Simulation summary

## Ga4NAs2Sb [I-42m]
PBEsol results
lowest zone-center optical phonon frequency (negative if imaginary): 74.71 cm⁻¹

## ordered Sr₀.₅Ca₀.₅I₂ [P2/m]
rev-vdW-DF2 results
lowest zone-center optical phonon frequency (negative if imaginary): 35.47 cm⁻¹

## rock-salt YN [Fm-3m], +3% uniaxial strain along [001], other dimensions held
PBEsol results
lowest zone-center optical phonon frequency (negative if imaginary): -83.43 cm⁻¹

## MgBeGeSiAs4 [I-4]
PBEsol results
lowest zone-center optical phonon frequency (negative if imaginary): 81.04 cm⁻¹

## ordered Hg₀.₂₅Zn₀.₇₅S₀.₅Te₀.₅ [P3m1]
SG4 results
lowest zone-center optical phonon frequency (negative if imaginary): 13.00 cm⁻¹

## lead strontium niobium oxide Pb₃SrNb₂O₉ [P3̄m1]
SevenNet-0+D3(BJ) (machine-learned potential) results
lowest zone-center optical phonon frequency (negative if imaginary): -158.7 cm⁻¹

## ZnY₂GeN₄ [I4̄], on the lattice of Sc2ZnGeN4
r2SCAN results
lowest zone-center optical phonon frequency (negative if imaginary): 106.5 cm⁻¹

## zirconium vanadium oxide ZrV₂O₄ [Imma]
PBEsol results
lowest zone-center optical phonon frequency (negative if imaginary): -122.4 cm⁻¹

## SiBr₂Cl [C2/m], at 0.5 GPa
r2SCAN+D3(BJ) results
lowest zone-center optical phonon frequency (negative if imaginary): 26.01 cm⁻¹

## ordered K₀.₅Na₀.₅MgAs [P4mm]
PBEsol results
lowest zone-center optical phonon frequency (negative if imaginary): 86.52 cm⁻¹

## ThAgLiK₂O₄ [Cm]
PBEsol results
lowest zone-center optical phonon frequency (negative if imaginary): 68.58 cm⁻¹
orientationally averaged electronic relative permittivity εr,∞: 3.979
n_avg (long-wavelength limit, mean over directions): 1.995

## CrSnO2 [P63/mmc]
PBEsol results
lowest zone-center optical phonon frequency (negative if imaginary): 35.73 cm⁻¹